Computed values

Formula, Space group, System, Functional, Remark, Result
Pd-Cu-Zn-Al compound PdCuZnAl, -, "(110)-cut slab, thickness ≈ 11 Å, Ga substituted for the outermost Al", BEEF-vdW, doubtful, density of states within about 0.2 eV of the Fermi energy 0.308 states/eV per atom
trigonal scandium niobium germanide (Sc₁₉NbGe₁₂), P312, -, HSE12s, "doubtful: the average over energy may be far from the value at the Fermi level itself, and can even change the other way", density of states within about 0.4 eV of the Fermi energy 0.476 states/eV per atom
orthorhombic copper cobalt gallium oxide (CuCoGaO₄), Imma, "lead-on-cobalt substitution, 1 of 4 replaced", r²SCAN, not the ground state; doubtful, density of states within about 0.4 eV of the Fermi energy 0.278 states/eV per atom; spin polarization around the Fermi energy -83.93 %; total magnetization of the cell 15.07 μB
hexagonal Sc₁₀Sb₃As₃, P6̄2m, "gallium-on-arsenic substitution, 1 of 6 replaced", PBEsol, -, energy of substitution 1.29 eV
hexagonal lanthanum copper germanide (LaCu₃Ge₂), P6₃/mmc, "(101̄0) facet, t_film = 3.5 Å", HSE12, doubtful, vacuum work function 3.78 eV
trigonal La₂GeI₂, P3̄m1, "2D sheet, 1-layer slab", HLE17, -, calculated smallest direct gap 0.837 eV
2H-NbS₂, P6₃/mmc, "ruthenium-on-niobium substitution, 1 of 8 replaced", r²SCAN+rVV10, -, density of states within about 0.4 eV of the Fermi energy 0.416 states/eV per atom
hexagonal YSi₂, -, -, HSE06, -, density of states within about 0.4 eV of the Fermi energy 0.465 states/eV per atom
cubic lutetium fluoride (LuF₃), Pm3̄m, "neutral lutetium vacancy, calculated in a cell of 32 atoms", DD-r²SCANH, -, calculated E_gap (HOMO-LUMO) 7.713 eV; total magnetization of the cell 3 μB; highest spin moment of any atom 0.508 μB
half-Heusler HoNiBi, -, "(1 1 0) facet, t_film = 4.5 Å", PBEsol, -, γ_surf 1.04 J m-2
orthorhombic chromium oxide (CrO₂), Pnma, "sulfur-on-oxygen substitution (site 2 of 2), S doping level: 6.25%", HSE06, -, total magnetization of the cell 16 μB; highest spin moment of any atom 2.429 μB
rhombohedral Al₅As₃Sb₂, R3m, -, PET-MAD-S 1.6 (machine-learned potential), -, E_form -0.43 eV per atom